Simulation summary

Formula  Symmetry  System  Method  Remark  Result
InGaZnO4 in the amorphous state  -  In atom (with a share of the trapped electrons; neighbours O at 2.13, 2.19, 2.20 and 2.51 Å; nearest metal Zn at 2.75 Å; 3.85 Å from the defect) at an O vacancy holding one H (charge -1; as H on metal; the missing O was bonded to 1 Ga and 2 Zn; nearest metals Ga at 1.7 Å, Zn at 1.9 Å, Zn at 2.1 Å, Ga at 3.2 Å and Ga at 3.6 Å)  LAK ΔSCF on r2SCAN geometries  not checked against measurements; a learned potential made the glass; it may ionize in a larger cell; metals trap two of the electrons, and in HSE06 such forms are almost never as stable as charge +1; without the cell's charged background, about 0.2 eV higher per unit of positive charge  XPS chemical shift ΔEb of the In 3d level relative to its mean in the defect-free film -0.82 eV
single gas-phase pair of neutral H and Ge atoms  -  pair energy minus the sum of the isolated-atom energies, lowest state found  scalar-relativistic ωB97M-V  not checked against measurements  V(r = 1.2 Å) -1.049 eV; V(r = 1.3 Å) -2.063 eV
polar orthorhombic (Pca21) HfO2  -  (011) epitaxial film, +2% biaxial strain, polarization reversal of 32 formula units along the lowest path found without constraints  GGA-PBEsol  not checked against measurements  polarization switching barrier 25.8 meV per formula unit
Mo (molybdenum)  #229  atomic hydrogen adsorbed on the (110) surface, unreconstructed, with the step along [1-11], on the vicinal (5 4 -1) surface with terraces 11.5 Å wide, one H per 8.1 Å of step, with H at the step, bonded to 2 Mo of the step's foot and 1 Mo of the terrace  GGA-PBEsol  -  z − z(unrelaxed step edge) -1.07 angstrom; lateral offset from the unrelaxed step edge toward the lower terrace 2.26 angstrom; minimum H-Mo distance 1.93 angstrom
the Ti-terminated rock-salt TiN(111) / fcc Cu(111) junction  -  listed from the bottom up, matched at 9:13 surface cells, strained by up to 0.8%, each crystal's close-packed rows turned from the last one's by 14°  PBEsol + Landauer transport  the same calculation in r2SCAN missed its lab check on sharp joins of pure metals; an idealized interface  RA 1.51 fΩ m²; average reflection probability for electrons incident from the lower TiN 67.6 %; average electron reflection coefficient, incident from the top Cu 61.6 %; Landauer conductance per unit area 0.4281 ×10¹⁵ S/m²
CH2C(CH)OH on Ni(111)  -  -  r2SCAN+rVV10//rev-vdW-DF2  the same calculation in rev-vdW-DF2 missed its lab check  reaction energy to form it from the gases CH4, H2O and H2 3.28 eV
gaseous Ti(NH2)(NMe2)2⁻  -  triplet, anion of: amidobis(dimethylamido)titanium  ωB97X-D3(BJ)  a ground state's spin is unsure; the ion is at best metastable  minimum Hirshfeld-partitioned net spin population of an N(CH₃)₂ ligand 0.06; max. Hirshfeld spin on one NMe2 ligand 0.11
amorphous In-Zn oxide (In:Zn = 1:3)  -  O atom (bonded to 1 In and 3 Zn; 3.72 Å from the defect) at interstitial H (charge -1; as a hydroxyl; nearest metals Zn at 2.4 Å, Zn at 2.4 Å, In at 2.5 Å, In at 2.6 Å and Zn at 3.4 Å)  r²SCAN  not checked against measurements; a learned potential made the glass; it may ionize in a larger cell; metals trap two of the electrons, and in HSE06 such forms are almost never as stable as charge +1; without the cell's charged background, about 0.2 eV higher per unit of positive charge; with the core hole its sign may differ  initial-state chemical shift of the O 1s binding energy from its mean in the defect-free film -0.21 eV; ΔEB(O 1s, initial state) with respect to the same site in the defect-free cell -0.06 eV
elementary step Ti(NH)I2* + H* → Ti(NH)I* + HI* on N/Ti-terminated TiN(100)  -  -  RPBE//rev-vdW-DF2  only an estimate, as no saddle converged  activation barrier from reactants adsorbed at infinite separation 2.02 eV
gaseous Sn(SMe)4  -  name: tetrakis(methanethiolato)tin  ωB97X-D3(BJ)  -  net Hirshfeld charge on the Sn atom 0.39 e; Hirshfeld charge on each methanethiolato ligand -0.10 e
amorphous phase of In-Ga-Zn-O with 1:1:2 cation stoichiometry  -  O atom (neighbours Zn at 1.92 Å (which has 5 O), Ga at 2.06 Å (6 O), Zn at 2.08 Å (4 O), In at 2.12 Å (6 O)), no defects, quench #2, broadening = 1 eV, energy calibrated to expt. ZnO peak  r2SCAN with a full core hole  such values missed their lab check; a learned potential made the glass  onset energy of the oxygen K-edge NEXAFS spectrum at the 0.25 Mb level 532.23 eV; centroid energy of the O K-edge absorption spectrum between 528 and 548 eV 538.69 eV; photon energy of the 1st of 3 absorption maxima at the oxygen K edge 535.1 eV; photon energy of O K-edge absorption peak 2 of 3 538.1 eV; O K-edge photoabsorption peak location (no. 3 of 3) 546.6 eV
Si(111) with a full monolayer of CH3 in on-top sites  -  surface Si atom (bonded to C and 3 Si; 1.9 Å below the surface's top heavy atom; one of 9 alike)  r2SCAN+rVV10  -  Si–C bond length 1.91 angstrom; length of the shortest silicon–silicon bond 2.35 angstrom; longest Si–Si bond 2.36 angstrom